Calculated properties

According to r²SCAN+rVV10, orthorhombic SrSnO$_3$(010) on a mullite-type Bi$_2$Al$_4$O$_9$(001) substrate, fit 4 has a work of separation of 1.06 J/m², a shortest distance across of 2.09 Å and an interface dipole of 0.966 eV.
At the r²SCAN+rVV10 level, cubic AgCl(100) on a cubic MgSe(100) substrate shows a work of separation of 0.930 J/m², a shortest distance across of 2.69 Å and an interface dipole of 0.0439 eV.
According to r²SCAN+rVV10, rhombohedral CsICl$_2$(11$\bar{2}$0) on a trigonal Ge$_2$As$_2$Te$_5$(0001) substrate has a work of separation of 0.245 J/m², a shortest distance across of 3.88 Å and an interface dipole of -0.0507 eV.
According to r²SCAN+rVV10, orthorhombic BaB$_2$Se$_6$(001) on a cubic CaS(100) substrate has a work of separation of 0.276 J/m², a shortest distance across of 3.34 Å and an interface dipole of 0.0929 eV.
At the r²SCAN+rVV10 level, cubic ZnSe(110) on a Nowotny–Juza LiZnP(110) substrate shows a work of separation of 1.30 J/m², a shortest distance across of 2.37 Å and an interface dipole of 0.800 eV.
At the r²SCAN+rVV10 level, rhombohedral LaAlO3(0001) deposited on rhombohedral LiCoO2(0001) shows a work of separation of 1.43 J/m², a shortest distance across of 1.84 Å and an interface dipole of 1.64 eV.
According to r²SCAN+rVV10, Fm-3m Au(100) on Fd-3m ZnGa2O4(100) (remark: this method failed a lab check: work of separation) has a work of separation of 1.14 J/m².
At the r²SCAN+rVV10 level, Hf(0001) on top of antifluorite-structured Li$_2$O(111) (remark: this method failed a lab check: a work of adhesion's change between two substrates) shows a work of separation of 0.810 J/m², a work of adhesion (at most twice the metal's surface energy) of 0.810 J/m² and a contact angle of 129 degrees.
According to r²SCAN+rVV10, tetragonal LaOCl(001) on a B1 MgO(100) substrate has a work of separation of 0.327 J/m², a shortest distance across of 2.83 Å and an interface dipole of -0.222 eV.
According to r²SCAN+rVV10, tetragonal LaOF(001) on a cubic SrTiO$_3$(100) substrate has a work of separation of 2.00 J/m², a shortest distance across of 1.96 Å and an interface dipole of 0.160 eV.
At the r²SCAN+rVV10 level, orthorhombic MgSiN$_2$(100) on a 4H SiC(10$\bar{1}$0) substrate, fit 2 shows a work of separation of 2.81 J/m², a shortest distance across of 1.74 Å and an interface dipole of -0.385 eV.
At the r²SCAN+rVV10 level, cubic GaSb(100) on a proustite Ag$_3$AsS$_3$(11$\bar{2}$0) substrate shows a work of separation of 0.889 J/m², a shortest distance across of 2.32 Å and an interface dipole of -0.300 eV.